First-principles data

the reaction HCOOH* → HCOO* + H* on Rh(211) precovered with 1.7 hfac per nm², 1.78 nm² cell, hfac: hexafluoroacetylacetonate by r2SCAN+rVV10//rev-vdW-DF2 (remark: the same calculation in rev-vdW-DF2 missed its lab check on clean surfaces' barriers; the layer has a lower arrangement that the search missed; the search may have missed a lower arrangement of the layer; the slab's lower magnetic state isn't used; the clean surface's cell may differ in width) => energy of the transition state less that on the clean surface, both relative to the gas 0.03 eV
reaction Ti(N(CH3)2)2Cl2* → Ti(CH3NCH2)(N(CH3)2)Cl2* + H* on Si-terminated C54-TiSi2(111) precovered with 8.8 Cl per nm², 1.36 nm² surface supercell by r2SCAN+rVV10//rev-vdW-DF2 (remark: the same calculation in rev-vdW-DF2 missed its lab check on clean surfaces' barriers; the barrier may be too high, as the path starts above the reactants' lowest state; the surface itself rearranges; counts from the reactant's rearranged layer; the top may be too high, as its layer is in a higher form than the reactant's; the search may have missed a lower arrangement of the layer; may include a further rebuilding of the surface; it binds differently on the clean surface) => energy of the transition state less that on the clean surface, both relative to the gas 1.67 eV
reaction Ni(dmap)2* → Ni(dmap)* + dmap* on Al/Ni-terminated NiAl(110) precovered with 7.3 CH3 per nm², 1.64 nm² cell, dmap: 1-dimethylamino-2-propoxide by r2SCAN+rVV10//rev-vdW-DF2 (remark: the same calculation in rev-vdW-DF2 missed its lab check on clean surfaces' barriers; the clean surface was searched harder than the layer; only an estimate, as no saddle converged; it binds differently on the clean surface; DFT didn't follow the whole path; the clean surface's value is doubtful) => energy of the transition state less that on the clean surface, both relative to the gas 2.30 eV
dissociation of adsorbed O2 into 2 adsorbed O on Ir(211) precovered with 1.6 hexafluoroacetylacetonate per nm², 1.82 nm² cell, hfac: hexafluoroacetylacetonate by r2SCAN+rVV10//rev-vdW-DF2 (remark: the same calculation in rev-vdW-DF2 missed its lab check on clean surfaces' barriers; the clean surface's value is doubtful; the clean surface's cell may differ in width) => energy of the transition state less that on the clean surface, both relative to the gas -0.26 eV
reaction Ru(C2H5)Cp(CO)2* → RuCp(CO)2* + C2H5* on Ru(10-15) precovered with 8.9 CO per nm², 1.69 nm² surface supercell by r2SCAN+rVV10//rev-vdW-DF2 (remark: the same calculation in rev-vdW-DF2 missed its lab check on clean surfaces' barriers; the barrier may be far too high, as the path may not begin at the reactant's lowest pose; it binds differently on the clean surface) => energy of the transition state less that on the clean surface, both relative to the gas 0.91 eV
the reaction MoHCp(CO)3* → MoH(cyclo[CCHCHCHCH])(CO)3* + H* on Mo(110) precovered with 9.1 CO per nm², 1.75 nm² cell by r2SCAN+rVV10//rev-vdW-DF2 (remark: the same calculation in rev-vdW-DF2 missed its lab check on clean surfaces' barriers; the barrier may be too high, as the path starts above the reactants' lowest state; a lower path, on which other bonds change too, may exist; it binds differently on the clean surface) => energy of the transition state less that on the clean surface, both relative to the gas 2.57 eV
Ir(CO)* → Ir* + CO* (IrSi(011), b < a < c, Si-terminated, precovered with 15.3 Si nm⁻²), 1.57 nm² surface supercell by rev-vdW-DF2 (remark: this method missed its lab check on clean surfaces' barriers; the barrier may be far too high, as the path may not begin at the reactant's lowest pose; the surface itself rearranges; the layer is metastable; only an estimate, as no saddle converged) => energy of the transition state less that on the clean surface, both relative to the gas -2.11 eV
reaction Ni(CH2CHCH2)2* → Ni(CH2CHCH2)(CH2CCH2)* + H* on Ni-terminated δ-Ni2Si(100) (axes b < a < c) precovered with 13.4 Si per nm², 1.05 nm² surface supercell by RPBE//rev-vdW-DF2 (remark: the barrier may be far too high, as the path may not begin at the reactant's lowest pose; the surface itself rearranges; the clean surface was searched harder than the layer; DFT didn't follow the whole path; it binds differently on the clean surface) => energy of the transition state less that on the clean surface, both relative to the gas 0.49 eV
elementary step SiH3Cl* → SiH3* + Cl* on the Ni/Si-terminated NiSi(111) surface precovered by 0.6 iPr-dad nm⁻², 1.54 nm² cell, iPr-dad: 1,4-diisopropyl-1,4-diazabutadiene by r2SCAN+rVV10//rev-vdW-DF2 (remark: the same calculation in rev-vdW-DF2 missed its lab check on clean surfaces' barriers; the clean surface was searched harder than the layer; the saddle is mainly another motion than the bond's breaking; the clean surface's cell may differ in width; further bonds break past the saddle) => energy of the transition state less that on the clean surface, both relative to the gas -0.35 eV
reaction H2* → 2 H* on Ru/Si-terminated CsCl-type RuSi(110) precovered with 14.4 Si per nm², 0.97 nm² surface supercell by RPBE//rev-vdW-DF2 (remark: it binds differently on the clean surface) => energy of the transition state less that on the clean surface, both relative to the gas 1.06 eV
the reaction SiH2I2* → SiHI2* + H* on Si-terminated tetragonal MoSi2(112) precovered with 3.6 (Cp) per nm², 1.65 nm² cell by RPBE//rev-vdW-DF2 (remark: the layer rearranges into a higher form than its reference, and a lower one may exist; the search may have missed a lower arrangement of the layer; the barrier may be too low, as DFT didn't follow the whole path; the clean surface was searched harder than the layer; the clean surface's cell may differ in width) => energy of the transition state less that on the clean surface, both relative to the gas 1.83 eV
Cl elimination from adsorbed SiHCl3 to adsorbed SiHCl2 on Si-terminated NiSi2(111) already carrying 8.7 Cl/nm², 1.15 nm² surface supercell by rev-vdW-DF2 (remark: this method missed its lab check on clean surfaces' barriers; the barrier may be too high, as the path starts above the reactants' lowest state; the surface itself rearranges; the layer rearranges into a higher form than its reference, and a lower one may exist; it binds differently on the clean surface) => energy of the transition state less that on the clean surface, both relative to the gas 2.42 eV
the reaction Al(C2H5)3* → Al(C2H5)2* + C2H5* on Al-terminated RuAl(100) precovered with 11.2 F per nm², 1.07 nm² cell by RPBE//rev-vdW-DF2 (remark: the layer rearranges into a higher form than its reference, and a lower one may exist; it binds differently on the clean surface) => energy of the transition state less that on the clean surface, both relative to the gas -0.51 eV
reaction WF6* → WF5* + F* on Si-terminated tetragonal WSi2(112) precovered with 3.2 N(CH3)2 per nm², 1.24 nm² surface supercell by RPBE//rev-vdW-DF2 (remark: the clean surface's value is doubtful; it binds differently on the clean surface) => energy of the transition state less that on the clean surface, both relative to the gas 0.67 eV
surface step Co(CH2CHCH2)(CO)3(ads) → Co(CH2CHCH2)(CO)2(ads) + CO(ads) on Co/Si-terminated CoSi(100) with a preadsorbed Cl coverage of 6.4 nm⁻², 1.56 nm² surface supercell by rev-vdW-DF2 (remark: this method missed its lab check on clean surfaces' barriers; the barrier may be too high, as the path starts above the reactants' lowest state; the saddle has no imaginary mode on a rigid slab; the surface itself rearranges; the layer rearranges into a higher form than its reference, and a lower one may exist; the clean surface's value is doubtful) => energy of the transition state less that on the clean surface, both relative to the gas 2.06 eV
CHCCHCC* → CHCC* + CHC* on the Al/Ir-terminated IrAl(110) surface with 15.6 preadsorbed Al atoms/nm², 1.02 nm² surface supercell by RPBE//rev-vdW-DF2 (remark: the barrier may be too high, as the path starts above the reactants' lowest state; the surface itself rearranges) => energy of the transition state less that on the clean surface, both relative to the gas -0.33 eV
Si2Cl6(ad) → 2 SiCl3(ad) on Si-terminated TaSi2(10-12), precovered with 17.7 Ta per nm², 1.53 nm² surface supercell by r2SCAN+rVV10//rev-vdW-DF2 (remark: the same calculation in rev-vdW-DF2 missed its lab check on clean surfaces' barriers; the layer has a lower arrangement that the search missed; only an estimate, as no saddle converged; a reactant or product has no intact minimum; it binds differently on the clean surface) => energy of the transition state less that on the clean surface, both relative to the gas -1.98 eV
MoF5* dissociation into MoF4* and F* on Si-terminated Mo3Si(110) with 17.7 preadsorbed Mo atoms per nm², 1.35 nm² surface supercell by optB88-vdW//rev-vdW-DF2 (remark: the same calculation in rev-vdW-DF2 missed its lab check on clean surfaces' barriers; the clean surface's value is doubtful; further bonds break past the saddle) => energy of the transition state less that on the clean surface, both relative to the gas -3.13 eV
the reaction TaBr5* + Al* → TaBr4* + AlBr* on Al-terminated Al3Ta(110) precovered with 17.2 Al per nm², 1.4 nm² cell by optB88-vdW//rev-vdW-DF2 (remark: the same calculation in rev-vdW-DF2 missed its lab check on clean surfaces' barriers; the saddle has no imaginary mode on a rigid slab; the clean surface was searched harder than the layer) => energy of the transition state less that on the clean surface, both relative to the gas 0.79 eV
surface step Al(CH3)3(ads) → Al(CH3)2(ads) + CH3(ads) on Al/Rh-terminated RhAl(110) with a preadsorbed F coverage of 11.9 nm⁻², 1.01 nm² surface supercell by RPBE//rev-vdW-DF2 (remark: the layer has a lower arrangement that the search missed; the saddle has no imaginary mode on a rigid slab; the surface itself rearranges; counts from the reactant's rearranged layer; may include a further rebuilding of the surface; it binds differently on the clean surface; the clean surface's value is doubtful) => energy of the transition state less that on the clean surface, both relative to the gas 0.15 eV
the reaction N(CH3)2* → CH3NCH2* + H* on Si-terminated NbSi2(10-12) precovered with 5.9 C per nm², 1.53 nm² cell by rev-vdW-DF2 (remark: this method missed its lab check on clean surfaces' barriers; the layer has a lower arrangement that the search missed; the surface itself rearranges; counts from the reactant's rearranged layer; the top may be too high, as its layer is in a higher form than the reactant's; the search may have missed a lower arrangement of the layer; the layer is metastable; a lower path, on which other bonds change too, may exist; the barrier may be too low, as DFT didn't follow the whole path) => energy of the transition state less that on the clean surface, both relative to the gas 0.70 eV
reaction TiI4* + Al* → TiI3* + AlI* on Al-terminated γ-TiAl(110) precovered with 17.5 Al per nm², 1.37 nm² surface supercell by rev-vdW-DF2 (remark: this method missed its lab check on clean surfaces' barriers; it binds differently on the clean surface; the clean surface's value is doubtful) => energy of the transition state less that on the clean surface, both relative to the gas -1.08 eV
reaction CoCp(CO)2* → Co(cyclo[CCHCHCHCH])(CO)2* + H* on Si-terminated CoSi2(111) precovered with 5.4 CH3 per nm², 1.49 nm² surface supercell by optB88-vdW//rev-vdW-DF2 (remark: the same calculation in rev-vdW-DF2 missed its lab check on clean surfaces' barriers; the surface itself rearranges; it binds differently on the clean surface) => energy of the transition state less that on the clean surface, both relative to the gas -0.03 eV